First-principles data

1. non-crystalline GeO2, one N2 molecule, at one cell's bottleneck, in a ring of 11 Ge and 11 O atoms, centred 1.72 Å from the nearest atom of the undisturbed glass, closest contact N to O 2.57 Å, at the transition state: r²SCAN+rVV10 (remark: a learned potential made the glass; the top is approximate, as no saddle converged) overall charge on the molecule by Bader partitioning -0.03 e, intramolecular bond distance 1.114 Å, max. atomic displ. (host atoms) 1.29 Å, strain energy stored in the glass 0.84 eV